DFT results

crystal, symmetry, system, expt., functional, remark, result
mullite-type Bi2Al4O9, -, temperature: 300, -, Boltzmann equation in the hybrid HSE06, -, "mean lattice thermal conductivity at 300 K by the Boltzmann equation in HSE06 8.83 W/(m K); lattice thermal conductivity in its worst direction at 300 K by the Boltzmann equation in HSE06 7.92 W/(m K); ratio of the best direction's lattice thermal conductivity to the worst's at 300 K by the Boltzmann equation in HSE06 1.20; mean width of the phonons, as a share of their frequency, at 300 K by the Boltzmann equation in HSE06 1.22 %; share of the lattice thermal conductivity that is tunnelling between modes at 300 K by the Boltzmann equation in HSE06 5.57 %"
chalcopyrite cadmium silicon arsenide, -, temperature: 300, -, Boltzmann equation in the hybrid HSE06, -, "mean lattice thermal conductivity at 300 K by the Boltzmann equation in HSE06 8.45 W/(m K); lattice thermal conductivity in its worst direction at 300 K by the Boltzmann equation in HSE06 7.93 W/(m K); ratio of the best direction's lattice thermal conductivity to the worst's at 300 K by the Boltzmann equation in HSE06 1.10; mean width of the phonons, as a share of their frequency, at 300 K by the Boltzmann equation in HSE06 0.90 %; share of the lattice thermal conductivity that is tunnelling between modes at 300 K by the Boltzmann equation in HSE06 1.00 %"
chalcopyrite cadmium germanium phosphide, I-42d, temperature: 300, "thermal conductivity = 0.11 W/(cm K) (polycrystal, 298.2 K, n-type, stoichiometric)", Boltzmann equation in the hybrid HSE06, -, "mean lattice thermal conductivity at 300 K by the Boltzmann equation in HSE06 15.52 W/(m K); lattice thermal conductivity in its worst direction at 300 K by the Boltzmann equation in HSE06 15.50 W/(m K); ratio of the best direction's lattice thermal conductivity to the worst's at 300 K by the Boltzmann equation in HSE06 1.00; mean width of the phonons, as a share of their frequency, at 300 K by the Boltzmann equation in HSE06 0.70 %; share of the lattice thermal conductivity that is tunnelling between modes at 300 K by the Boltzmann equation in HSE06 1.00 %"
Ca2NdNbO6, Pc, temperature: 300, -, Boltzmann equation in the hybrid HSE06, -, "mean lattice thermal conductivity at 300 K by the Boltzmann equation in HSE06 1.52 W/(m K); lattice thermal conductivity in its worst direction at 300 K by the Boltzmann equation in HSE06 1.46 W/(m K); ratio of the best direction's lattice thermal conductivity to the worst's at 300 K by the Boltzmann equation in HSE06 1.11; mean width of the phonons, as a share of their frequency, at 300 K by the Boltzmann equation in HSE06 5.69 %; share of the lattice thermal conductivity that is tunnelling between modes at 300 K by the Boltzmann equation in HSE06 42.29 %"
Cr2SnTeO8, Cmmm, temperature: 300, -, Boltzmann equation in the hybrid HSE06, without scattering by spins, mean lattice thermal conductivity at 300 K by the Boltzmann equation in HSE06 37.55 W/(m K); lattice thermal conductivity in its worst direction at 300 K by the Boltzmann equation in HSE06 26.38 W/(m K); ratio of the best direction's lattice thermal conductivity to the worst's at 300 K by the Boltzmann equation in HSE06 1.90
CaScO(BO3), Pnma, temperature: 300, -, Boltzmann equation in the hybrid HSE06, -, "mean lattice thermal conductivity at 300 K by the Boltzmann equation in HSE06 3.17 W/(m K); lattice thermal conductivity in its worst direction at 300 K by the Boltzmann equation in HSE06 2.42 W/(m K); ratio of the best direction's lattice thermal conductivity to the worst's at 300 K by the Boltzmann equation in HSE06 1.72; mean width of the phonons, as a share of their frequency, at 300 K by the Boltzmann equation in HSE06 4.73 %; share of the lattice thermal conductivity that is tunnelling between modes at 300 K by the Boltzmann equation in HSE06 21.53 %"
LuTa3O9, P2_1/m, temperature: 300, -, Boltzmann equation in the hybrid HSE06, -, "mean lattice thermal conductivity at 300 K by the Boltzmann equation in HSE06 5.02 W/(m K); lattice thermal conductivity in its worst direction at 300 K by the Boltzmann equation in HSE06 4.04 W/(m K); ratio of the best direction's lattice thermal conductivity to the worst's at 300 K by the Boltzmann equation in HSE06 1.69; mean width of the phonons, as a share of their frequency, at 300 K by the Boltzmann equation in HSE06 2.40 %; share of the lattice thermal conductivity that is tunnelling between modes at 300 K by the Boltzmann equation in HSE06 12.00 %"
chromium niobate, C2/m, temperature: 300, -, Boltzmann equation in the hybrid HSE06, without scattering by spins, mean lattice thermal conductivity at 300 K by the Boltzmann equation in HSE06 16.07 W/(m K); lattice thermal conductivity in its worst direction at 300 K by the Boltzmann equation in HSE06 13.03 W/(m K); ratio of the best direction's lattice thermal conductivity to the worst's at 300 K by the Boltzmann equation in HSE06 1.63
GaSiS3, P-31m, temperature: 300, -, Boltzmann equation in the hybrid HSE06+D3, -, "mean lattice thermal conductivity at 300 K by the Boltzmann equation in HSE06 4.27 W/(m K); lattice thermal conductivity in its worst direction at 300 K by the Boltzmann equation in HSE06 2.47 W/(m K); ratio of the best direction's lattice thermal conductivity to the worst's at 300 K by the Boltzmann equation in HSE06 2.09; mean width of the phonons, as a share of their frequency, at 300 K by the Boltzmann equation in HSE06 3.11 %; share of the lattice thermal conductivity that is tunnelling between modes at 300 K by the Boltzmann equation in HSE06 5.82 %"
CuCdAlTe3, Cm, temperature: 300, -, Boltzmann equation in the hybrid HSE06, -, "mean lattice thermal conductivity at 300 K by the Boltzmann equation in HSE06 5.15 W/(m K); lattice thermal conductivity in its worst direction at 300 K by the Boltzmann equation in HSE06 4.76 W/(m K); ratio of the best direction's lattice thermal conductivity to the worst's at 300 K by the Boltzmann equation in HSE06 1.22; mean width of the phonons, as a share of their frequency, at 300 K by the Boltzmann equation in HSE06 1.54 %; share of the lattice thermal conductivity that is tunnelling between modes at 300 K by the Boltzmann equation in HSE06 1.05 %"
SrGeO3, P-1, temperature: 300, -, Boltzmann equation in the hybrid HSE06, -, "mean lattice thermal conductivity at 300 K by the Boltzmann equation in HSE06 1.83 W/(m K); lattice thermal conductivity in its worst direction at 300 K by the Boltzmann equation in HSE06 1.51 W/(m K); ratio of the best direction's lattice thermal conductivity to the worst's at 300 K by the Boltzmann equation in HSE06 1.47; mean width of the phonons, as a share of their frequency, at 300 K by the Boltzmann equation in HSE06 2.71 %; share of the lattice thermal conductivity that is tunnelling between modes at 300 K by the Boltzmann equation in HSE06 18.89 %"
Ni2Mn3O8, C2/m, temperature: 300, -, Boltzmann equation in the hybrid HSE06, without scattering by spins, mean lattice thermal conductivity at 300 K by the Boltzmann equation in HSE06 25.70 W/(m K); lattice thermal conductivity in its worst direction at 300 K by the Boltzmann equation in HSE06 16.15 W/(m K); ratio of the best direction's lattice thermal conductivity to the worst's at 300 K by the Boltzmann equation in HSE06 1.95